Calculated properties

thermal ALD of ScSi on Sc/Si-terminated ScSi(010) (axes c < a < b) from ScCp3, then Si2Cl6, then H2, doses: 10 Pa for 2 s then 100 Pa for 10 s then 100 Pa for 10 s, with 5 s purges by a mean-field microkinetic model on rev-vdW-DF2 (worse than guessing on published processes) (remark: this model missed its lab check; the model has no silicide that is richer in Si; the precursor already loosens a ligand as it lands; the model has no sink for the precursor's carbon, so any that stays limits growth; some by-products' volatility is assumed; no growth of ScSi, with solid SiC favoured; that may be false, as this functional puts deposition too far uphill) => net Sc growth per cycle (200 °C) 0.00 atoms/nm², net Sc growth per cycle (300 °C) 0.00 atoms/nm²